First-principles data

Q: What does r²SCAN give for Bi diffusion along the Σ5 (310)[001] symmetric tilt grain boundary in fcc Cu (remark: this method missed its lab check; may depend on the cell's width)?
A: The energy of interstitial or interstitialcy Bi above the most favourable Bi configuration there is 0.32 eV.